{"compound": "β-gallium oxide", "system": "magnesium incorporated on the gallium sublattice complexed with a gallium self-interstitial (Mg(Ga)–Gaᵢ), charge +1, spin 1/2, on the Ga site with 6 O at a mean 2.00 Å, about C1 symmetry, nucleus: Ga with 4 O at 1.82 to 2.02 Å and 1 Ga at 2.48 Å, part of the defect, 2.48 Å from the atom with the most spin", "method": "r2SCAN on HSE06 geometries", "remark": "this charge is never the stable one", "⁶⁹Ga quadrupolar coupling constant CQ [MHz]": -27.7, "site spin magnetisation (Voronoi-cell integration) [electrons]": 0.154}
{"compound": "wurtzite GaN", "space_group": "P63mc", "system": "As on N's site next to Mg on Ga's site, charge 0, spin 1/2, about C3v symmetry, nucleus: Ga with 3 N at 1.92 to 1.94 Å and 1 As at 2.29 Å, 2.29 Å from the atom with the most spin, mean of 3 alike", "method": "PBEsol on HSE06 geometries", "⁶⁹Ga quadrupolar coupling constant CQ [MHz]": 10.9, "site spin magnetisation (Voronoi-cell integration) [electrons]": 0.016}
{"compound": "InGaZnO4", "space_group": "P2/m", "system": "W on In's site next to a vacancy of In, Ga and Zn ordered in rows, charge -1, spin 1/2, on the In site with 6 O at a mean 2.19 Å and the In site with 6 O at a mean 2.19 Å, about C1 symmetry, nucleus: Ga with 5 O at 1.87 to 2.17 Å, 3.57 Å from the atom with the most spin", "method": "HSE06", "remark": "sensitive to the k-mesh", "⁶⁹Ga quadrupolar coupling constant CQ [MHz]": 15.4, "quadrupolar asymmetry parameter ηQ": 0.37, "site spin magnetisation (Voronoi-cell integration) [electrons]": 0.005, "s contribution to the site's PAW-sphere spin magnetisation [electrons]": 0.003, "p-projected spin magnetization within the atom's PAW sphere [electrons]": 0.003, "d-projected spin magnetization within the atom's PAW sphere [electrons]": 0.001}
{"compound": "rock-salt magnesium oxide", "system": "gallium incorporated on the magnesium sublattice complexed with a hydrogen interstitial (Ga(Mg)–Hᵢ), charge -1, spin 1/2, about C3v symmetry, nucleus: Ga with 1 H at 1.61 Å, part of the defect and with the most spin", "method": "PBEsol on HSE06 geometries", "remark": "this charge is never the stable one", "⁶⁹Ga quadrupolar coupling constant CQ [MHz]": -45.8, "site spin magnetisation (Voronoi-cell integration) [electrons]": 0.343}
{"compound": "rutile TiO2", "space_group": "P42/mnm", "system": "Al on Ti's site next to Ga on Ti's site, charge -1, spin 1/2, about C1 symmetry, nucleus: Ga with 6 O at 1.94 to 2.06 Å, part of the defect, 2.06 Å from the atom with the most spin", "method": "HSE06", "remark": "this charge is never the stable one", "⁶⁹Ga quadrupolar coupling constant CQ [MHz]": -9.55, "quadrupolar asymmetry parameter ηQ": 0.82, "site spin magnetisation (Voronoi-cell integration) [electrons]": -0.006, "s contribution to the site's PAW-sphere spin magnetisation [electrons]": -0.003, "p-projected spin magnetization within the atom's PAW sphere [electrons]": -0.006}
{"compound": "HZO", "space_group": "Pc", "system": "gallium incorporated on the hafnium sublattice complexed with a hydrogen interstitial (Ga(Hf)–Hᵢ), polar orthorhombic phase, Hf and Zr in alternate (001) planes, charge +1, spin 1/2, about C1 symmetry, nucleus: Ga with 5 O at 1.92 to 2.01 Å and 1 H at 2.15 Å, part of the defect, 2.5 Å from the atom with the most spin", "method": "r2SCAN on HSE06 geometries", "remark": "a lower, rearranged state exists", "⁶⁹Ga quadrupolar coupling constant CQ [MHz]": 16.3, "site spin magnetisation (Voronoi-cell integration) [electrons]": -0.001}